DFT results

Compound & Symmetry & Method & Remark & Result & measured \\
\hline
S3SeW2 & Pm, monoclinic & GW (G0W0@r2SCAN) & - & calculated smallest direct gap 2.13 eV; quasiparticle renormalization factor Z at the VBM 0.76; QP renormalization factor Z_CBM 0.77; calculated band gap with SOC 1.40 eV; calculated direct band gap with SOC 1.81 eV & - \\
Br8CsH2Sb & P-1, triclinic & HSE06 & - & calculated smallest direct gap 2.00 eV; calculated band gap with SOC 1.97 eV; calculated direct band gap with SOC 1.97 eV & - \\
C12H18N2S4 & P21/c, monoclinic & HSE06 & - & calculated smallest direct gap 4.93 eV; calculated band gap with SOC 4.88 eV & - \\
C4H10ClN & Pnma & HSE06 & - & calculated smallest direct gap 6.71 eV; calculated band gap with SOC 6.59 eV & - \\
P4O9 & R-3c & HSE06 & - & calculated smallest direct gap 7.00 eV; calculated band gap with SOC 6.92 eV & - \\
AgBiCo2F8 & Cmmm, orthorhombic & HSE06 & - & calculated smallest direct gap 4.04 eV; calculated band gap with SOC 3.55 eV & - \\
NaCl-type CdSe & - & HSE06 & - & calculated smallest direct gap 1.80 eV; calculated band gap with SOC 0.27 eV; calculated direct band gap with SOC 1.63 eV & CdSe (P63mc): band gap 1.7 eV (300 K), band gap 1.7 eV (bulk) \\
O8ReY3 & P21/c, monoclinic & HSE06 & - & calculated smallest direct gap 3.08 eV; calculated band gap with SOC 2.96 eV; calculated direct band gap with SOC 2.96 eV & - \\
AlBr4Na & Pnma, orthorhombic & HSE06 & - & calculated smallest direct gap 5.51 eV; calculated band gap with SOC 5.46 eV & - \\
CoIn2IO8 & Cmmm & HSE06 & - & calculated smallest direct gap 2.87 eV; calculated band gap with SOC 2.75 eV & - \\
Br6CsKOs & C2, monoclinic & HSE06 & - & calculated smallest direct gap 1.64 eV & - \\
Cs3PuS8Tm3 & R-3m, rhombohedral & HSE06 & 4f levels left out & calculated smallest direct gap 2.08 eV & - \\